According to DFT (PBE), PtSSe (P-3m1) (remark: doubtful: it includes the strain energy of another functional's geometry) has a formation energy from the elements of -0.3 eV per atom.
At the mBJ level, PbSrSn2O6 (P4/mmm) shows an average electron effective mass of 0.29 m_0.
According to DFT (PBEsol), a Fe-on-In substitution in zincblende InN (substitution level 1/16) has a unit-cell parameter a of 4.947 Å, a mean dopant–neighbour distance over the 4 closest atoms of 1.968 Å and a ΔV_atom/V_atom of -1.841 %.
At the PBE0 level, Li2NiO2 (Immm) shows a computed largest spacing between adjacent energy levels near the Fermi level of 4.592 eV and a computed HOMO-LUMO gap of 4.592 eV.
At the MACE-MPA-0 (machine-learned potential) level, a Mn-on-Co substitution in B20 CoSi (substitution level 1/16) shows a substitution energy of 0.3 eV.
At the rev-vdW-DF2 level, a sheet of TaSnSe4 (P2/m) (1 layer) shows a DOS within ~0.2 eV of EF of 0.434 states/eV per atom.
According to optB88-vdW, WMoTe2SSe (P1) has a computed largest spacing between adjacent energy levels near the Fermi level of 0.679 eV and a computed HOMO-LUMO gap of 0.679 eV.
At the DFT (PBEsol) level, a neutral N monovacancy (next to 5 Hf and 1 Zr) in Hf3ZrC2N2 (Pm) (32 atoms/cell) shows an average displacement of first-nearest-neighbor atoms away from the defect site of 0.062 Å and a largest host-atom relaxation distance of 0.069 Å.